Simulation summary

Compound; Case; Functional; Remark; Result
vitreous WO3; one Ar atom; transition-state theory on r2SCAN+rVV10; "not checked against measurements; a learned potential made the glass; its cells are open ones, with large voids; may hold only below about 10^5 Pa; uncertain by an order of magnitude or more; a real film may be far more permeable; in some cells one of the path's saddles is unconfirmed, so the barrier may be too low, or a lower path may be missing, or the top is approximate, as no saddle converged"; log10 of the permeability in mol/(m s Pa) (dilute gas, 25 °C, median over 3 cells) -11.6
vitreous La2Si2O7; one Kr atom, at one cell's bottleneck, in a ring of 5 La, 1 Si and 6 O atoms, centred 1.79 Å from the nearest atom of the undisturbed glass, closest contact Kr to O 2.61 Å; transition-state theory on r2SCAN+rVV10; "not checked against measurements; a learned potential made the glass; bonds of the glass change; the energy may include a settling of the glass; a lower path may be missing; uncertain by an order of magnitude or more; a real film may be far more permeable"; "log10 of the permeability in mol/(m s Pa) (that cell's, dilute gas, 25 °C) -77.7; log10 of the permeability in mol/(m s Pa) (that cell's, dilute gas, 200 °C) -54.4; log10 of the permeability in mol/(m s Pa) (that cell's, dilute gas, 400 °C) -42.5; log10 of the permeability in mol/(m s Pa) (that cell's, dilute gas, 900 °C) -30.5"
normal-density amorphous SiO2 generated by bond switching; one HCl molecule; transition-state theory on r2SCAN on r2SCAN+rVV10 geometries; "not checked against measurements; the glass is a bond-switching model; uncertain by an order of magnitude or more; a real film may be far more permeable; in some cells the gas only turns or shifts at the saddle, or the top is approximate, as no saddle converged"; "log10 of the permeability in mol/(m s Pa) (dilute gas, 200 °C, median over 5 cells) -30.0; log10 of the permeability in mol/(m s Pa) (dilute gas, 400 °C, median over 5 cells) -25.7; log10 of the permeability in mol/(m s Pa) (dilute gas, 900 °C, median over 5 cells) -21.2"
vitreous Nb2O5; one H2O molecule; transition-state theory on rev-vdW-DF2 on r2SCAN+rVV10 geometries; "not checked against measurements; a learned potential made the glass; for the intact gas, which may also react with the glass; uncertain by an order of magnitude or more; a real film may be far more permeable; in some cells one of the path's saddles is unconfirmed, so the barrier may be too low, or a lower path may be missing, or what the saddle joins is unconfirmed, or the barrier is only a lower bound for its path, or the energy may include a settling of the glass"; "log10 of the permeability in mol/(m s Pa) (dilute gas, 200 °C, median over 5 cells) -19.0; log10 of the permeability in mol/(m s Pa) (dilute gas, 400 °C, median over 5 cells) -18.0"
methylated silica glass (SiCOH) with equal numbers of methyl groups and Si atoms (simulation cell Si22C22O33H66); one NO molecule; transition-state theory on rev-vdW-DF2 on r2SCAN+rVV10 geometries; "not checked against measurements; the glass is a bond-switching model; the search can miss sites where the gas takes an electron or reacts; uncertain by an order of magnitude or more; a real film may be far more permeable; in some cells the gas only turns or shifts at the saddle, or the barrier is only a lower bound for its path, or a lower path may be missing, or what the saddle joins is unconfirmed, or the top is approximate, as no saddle converged, or one of the path's saddles is unconfirmed, so the barrier may be too low"; "log10 of the permeability in mol/(m s Pa) (dilute gas, 25 °C, median over 5 cells) -17.9; log10 of the permeability in mol/(m s Pa) (dilute gas, 200 °C, median over 5 cells) -16.8; log10 of the permeability in mol/(m s Pa) (dilute gas, 400 °C, median over 5 cells) -16.1"
amorphous SiBCN with 8 at.% H (Si28B24N54C8H10 model); one NO molecule; transition-state theory on r2SCAN on r2SCAN+rVV10 geometries; "not checked against measurements; the glass is a bond-switching model; the search can miss sites where the gas takes an electron or reacts; for the intact gas, which may also react with the glass; may be too low, as a cell with no path isn't counted; uncertain by an order of magnitude or more; a real film may be far more permeable; in some cells what the saddle joins is unconfirmed, or the barrier is only a lower bound for its path, or the top is approximate, as no saddle converged"; "log10 of the permeability in mol/(m s Pa) (dilute gas, 200 °C, median over 4 cells) -26.8; log10 of the permeability in mol/(m s Pa) (dilute gas, 400 °C, median over 4 cells) -23.4"
vitreous ZrSiO4; one Kr atom, at one cell's bottleneck, centred 1.65 Å from the nearest atom of the undisturbed glass, closest contact Kr to O 2.58 Å; transition-state theory on r2SCAN+rVV10; "not checked against measurements; a learned potential made the glass; bonds of the glass change; what the saddle joins is unconfirmed; uncertain by an order of magnitude or more; a real film may be far more permeable"; "log10 of the permeability in mol/(m s Pa) (that cell's, dilute gas, 25 °C) -77.0; log10 of the permeability in mol/(m s Pa) (that cell's, dilute gas, 200 °C) -53.9; log10 of the permeability in mol/(m s Pa) (that cell's, dilute gas, 400 °C) -42.2; log10 of the permeability in mol/(m s Pa) (that cell's, dilute gas, 900 °C) -30.3"
borosilicate glass with four B to 15 Si (modelled as Si30B8O72); one H2O molecule, at one cell's bottleneck, in a ring of 8 Si, 2 B and 10 O atoms, centred 2.21 Å from the nearest atom of the undisturbed glass, closest contact H to O 1.86 Å; transition-state theory on r2SCAN+rVV10; "not checked against measurements; the glass is a bond-switching model; may hold only below about 10^5 Pa; a lower path may be missing; uncertain by an order of magnitude or more; a real film may be far more permeable"; log10 of the permeability in mol/(m s Pa) (that cell's, dilute gas, 25 °C) -23.9